Compound; Space group; Case; Functional; Remark; Result
one Sr atom on suspended single-layer h-BN with a 21.8° tilt GB made of 5-7 rings, B-B bonded; -; -; HSE06+rVV10 on r²SCAN+rVV10 geometries; "not checked against measurements; assumes that the spin changes freely"; "barrier to pass through the sheet from where it lands (from above) 6.90 eV; barrier to pass through the sheet from where it lands (from below) 6.90 eV"
clean InP(001)-2×4 with mixed dimers; -; "reaction Al(CH3)3(g) → Al(CH3)2* + CH3* (dissociative adsorption; Al(CH3)2 goes to the P atom and CH3 to the In atom) at the two atoms of one dimer (bare In and bare P), 2.77 nm² cell"; r²SCAN+rVV10; -; "zero-point correction to the activation barrier (from the adsorbed state) -0.01 eV; zero-point correction to the transition-state energy (relative to the separated reactants) 0.05 eV; zero-point correction to the adsorption energy before reaction 0.06 eV; zero-point correction to the reaction energy (from the separated reactants to the product) 0.05 eV"
gas-phase protolysis Rh(acac)(cod) + HCOOH → Rh(HCOO)(cod) + Hacac; -; Hacac: acetylacetone (enol), acac: acetylacetonate, cod: 1,5-cyclooctadiene; PBE0-D3(BJ)//ωB97X-D3(BJ); the same calculation in ωB97M-V missed its lab check on transition metals' reaction enthalpies; reaction enthalpy at 298 K 38.0 kJ/mol
bare W(110); -; "reaction MoOCl4 → MoOCl3* + Cl* at a full inhibitor layer of butanal (bound by butanal → C4H7O* + ½ H2; 4.0 per nm²), less one molecule per cell,, 1.48 nm² cell, gas at 10 Pa"; transition-state theory on optB88-vdW//r²SCAN+rVV10; "not checked against measurements; from a constrained structure, not a true saddle; the inhibitors move aside, over an unknown barrier; the product can fall back, so it assumes a further step that takes 1 s; with estimated vibrations"; "log10 of the net rate per site in s⁻¹, ignoring competing reactions (250 °C) -0.1; log10 of the net rate per site in s⁻¹, ignoring competing reactions (400 °C) 0.0; log10 of the net rate per site in s⁻¹, ignoring competing reactions (550 °C) 0.0"
non-crystalline Al₂O₃ carrying 7.2 OH per nm² of surface; -; "Si atom (in C3H9Si; bonded to 3 C, and to O of the surface) of the adsorbed product of the step O-H* + SiMe3(NMe2) → O-SiMe3* + HNMe2, surface coverage 0.90 nm⁻²"; r²SCAN ΔSCF on r²SCAN+rVV10 geometries; "its lab check passed, but had no case like this; one small patch, and a learned potential made the glass; the surface is metastable, as it has a lower form; the product may have lower forms"; core-level Si 2p3/2 binding energy (from the vacuum level of the adsorbate-free surface, calibrated to one measured line) 105.22 eV
the gas-phase dissociative electron attachment e⁻ + RuBr2 → RuBr⁻ + Br; -; -; PBE0-D3(BJ)//ωB97X-D3(BJ); not checked against measurements; thermochemical threshold energy at 0 K 2.03 eV
wurtzite GaN; P63mc; Ge on Ga's site next to interstitial H, net spin 1 μB at charge +1 and 0 μB at charge 0, in a metastable form at charge 0; HISS; "one charge is never the lowest (negative U); the pair isn't bound at some charges; such values missed their lab check"; "vertical emission energy if radiative (electron capture at charge +1) 0.17 eV; vertical photoionization energy (electron release from charge 0) 2.05 eV; vertical emission energy if radiative (hole capture at charge 0) 2.01 eV; vertical photoionization energy (hole release from charge +1) 3.88 eV"
periclase (magnesium oxide); -; B substitutional on Mg adjacent to a missing Mg atom, ground-state configuration in each charge state; DD-r²SCAN; not checked against measurements; "lowest principal value of the elastic dipole (positive if it expands the crystal) (charge +1, Fermi level at the valence band top) 0.2 eV; middle principal value of the elastic dipole (positive if it expands the crystal) (charge +1, Fermi level at the valence band top) 4.8 eV; highest principal value of the elastic dipole (positive if it expands the crystal) (charge +1, Fermi level at the valence band top) 10.8 eV"
monoclinic (P21/c) ZrO2 with Al on 6.25% of the cation sites and compensating vacancies on 1.56% of the O sites; -; clamped to the polar phase's (001) plane at 0% biaxial strain, in its own lowest orientation, one quasi-random Zr30Al2O63 cell; DFT-r2SCAN; not checked against measurements; energy relative to the polar Pca21 film -31.0 meV per formula unit
OH-terminated m-HfO₂(1̄11) (terminal OH: 2.3 nm⁻², bridging OH: 2.3 nm⁻²); -; "C atom (bonded to 3 H and N; one of 3 alike) of intact adsorbed Hf(NEtMe)4, surface coverage 0.76 nm⁻²"; r²SCAN ΔSCF on r²SCAN+rVV10 geometries; not checked against measurements; "core-level C 1s binding-energy shift (relative to C bonded to 3 H and N in gaseous Hf(NEtMe)4) -0.51 eV; initial-state part of the C 1s shift (relative to C bonded to 3 H and N in gaseous Hf(NEtMe)4) 0.34 eV; final-state (screening) part of the C 1s shift (relative to C bonded to 3 H and N in gaseous Hf(NEtMe)4) -0.85 eV"
CH₃CHCH₂* ⟶ CH₃CHCH* + H* at the Al-terminated (110) facet of γ-phase TiAl; -; -; harmonic transition-state theory on optB88-vdW//rev-vdW-DF2; the same calculation in rev-vdW-DF2 missed its lab check on barriers; "log10 of the forward rate constant in s⁻¹ (200 °C) 6.4; log10 of the forward rate constant in s⁻¹ (300 °C) 7.2; log10 of the forward rate constant in s⁻¹ (400 °C) 7.8; log10 of the backward rate constant in s⁻¹ (300 °C, per site at unit coverages) 3.6; log10 of the reaction probability per collision from the gas (300 °C) -5.0"
N-adsorbed Al(111) (θ = 1.2 N/nm², initially adsorbate-free surface); -; removal of one surface atom as Al(g), periodic surface cell, 0.83 nm² in area; r²SCAN+rVV10; "not checked against measurements; a rebuilt layer, which a real surface needn't reach; an upper bound"; removal energy (at the easiest site found, with any ligands taken from the surface) 4.63 eV
amorphous ternary oxide containing indium and zinc in a mole ratio of 1 to 5; -; "O atom (bonded to 1 In and 3 Zn; 3.36 Å from the defect) at an O vacancy holding one H (charge -1; as H on metal; the missing O was bonded to 4 Zn; nearest metals Zn at 1.8 Å, Zn at 1.9 Å, Zn at 2.2 Å, Zn at 2.8 Å and Zn at 3.4 Å)"; LAK on r²SCAN geometries; "such values missed their lab check; a learned potential made the glass; it may ionize in a larger cell; metals trap two of the electrons, and in HSE06 such forms are almost never as stable as charge +1"; quadrupole coupling C_Q of ¹⁷O 2.56 MHz
pristine Ru(0001); -; ordered monolayer of the thiol C12H26S (R-SH → RS* + ½ H2, R = dodecyl), 3.97 × 10¹⁴ molecules/cm², 1 per cell; rev-vdW-DF2; "this kind of calculation missed its lab check; such changes were mostly too negative"; change in work function on coating -1.53 eV
P-doped amorphous SiO2 (PSG) with eight Si atoms for every P atom (simulation cell Si₃₂P₄O₇₄); -; one H2O molecule, at one cell's limiting aperture, a ring window of 8 Si, 1 P and 9 O atoms, centered 2.15 Å from the closest atom of the undeformed glass, nearest contact H–O 1.78 Å; rev-vdW-DF2 on r²SCAN+rVV10 geometries; "not checked against measurements; the glass is a bond-switching model"; "barrier to permeation (highest point of the easiest path through the glass, relative to the free gas) 0.33 eV; barrier to diffusion (highest point of the easiest path through the glass, relative to the lowest site) 0.86 eV"
gaseous PtCl4; -; name: platinum tetrachloride; CCSD(T)//ωB97X-D3(BJ); "not checked against measurements; a ground state's spin is unsure"; adiabatic ionization energy (the cation is rearranged) 10.44 eV
wurtzite AlN; P63mc; Si on N's site, net spin 2 μB at charge +3 and 3 μB at charge +2; DFT-r2SCAN; "one charge is never the lowest (negative U); the spin is unsure; a lower electronic state was found; such values missed their lab check"; "relaxation energy (charge +3, from the geometry of charge +2) 1.27 eV; relaxation energy (charge +2, from the geometry of charge +3) 2.28 eV"
TiP-type hafnium phosphide; -; DFT-r2SCAN optimised crystal structure; r²SCAN+SOC; -; mean Fermi velocity 5.47 ×10⁵ m/s
gas-phase reaction SiH2Br2 → SiHBr2 + H; -; -; PBE0-D3(BJ); -; "bond dissociation enthalpy at 298 K 353.9 kJ/mol; reaction entropy at 298 K and 1 bar 124 J/(mol K)"
non-crystalline SiO₂ with 4.1 surface OH groups per square nanometer; -; "reaction O-[C8H11O2Si]* + Hf(NMe2)4 → O-Hf(NMe2)3* + [C8H11O2Si]NMe2 (Hf(NMe2)4 = tetrakis(dimethylamido)hafnium) at a full inhibitor layer of trimethoxy(phenyl)silane (bound by SiPh(OMe)3 + H* → SiC8H11O2* + CH4O; 2.1 per nm²), 1.45 nm² supercell, gas pressure 10 Pa"; transition-state theory on r²SCAN+rVV10; "not checked against measurements; one patch of a glass that a learned potential made; the slab has a lower form; with estimated vibrations"; "log10 of the prefactor of the reaction from the adsorbed state in s⁻¹ (250 °C) 8.4; log10 of the rate constant of the reaction from the adsorbed state in s⁻¹ (250 °C) -4.8"
(Y, Ta)-codoped t-Hf₀.₅Zr₀.₅O₂ (P42/nmc) with dopants on 3.12% and 3.12% of cation sites, respectively; -; σ = 0, single SQS configuration, Hf₁₅Zr₁₅YTaO₆₄; DFT-HSE06; not checked against measurements; "shortest edge of the pseudocubic cell 5.071 Å; middle edge of the pseudocubic cell 5.074 Å; longest edge of the pseudocubic cell 5.205 Å"
amorphous Ga2O3; -; reaction Ga-O + H2O → Ga-OH + H-O of one molecule with one Ga-O bond, at one 1.84 Å bond picked as typical, with the attacked Ga bonded to 4 O, and the leaving O to 3 Ga at angles of 114° and 114° to the bond; r²SCAN on r²SCAN+rVV10 geometries; "the same calculation in r2SCAN+rVV10 missed its lab check on reaction energies; a learned potential made the glass; other bonds change too; the search is unsure in glasses with a metal; the attacked bond doesn't fully break"; reaction energy (from the free gas and the empty glass, negative if favourable) 0.05 eV
CH₂NCH₂ adsorbate on the Al/Co-terminated CoAl(110) facet; -; -; rev-vdW-DF2; this method missed its lab check; formation energy (against CH4(g), NH3(g) and H2(g)) 1.78 eV
F diffusion away from the bulk at the Si-terminated CoSi₂(111) surface; -; F coverage 10.1 nm⁻² (5 per cell), least strongly bound atom, lowest-energy site at depth 2.58–5.16 Å → lowest-energy subsurface site at depth ≤ 2.58 Å, others stay on the surface; RPBE on rescaled rev-vdW-DF2 geometries; "not checked against measurements; the thin clean slab is slightly more stable with its upper planes slid"; overall barrier (without zero-point energy) 0.45 eV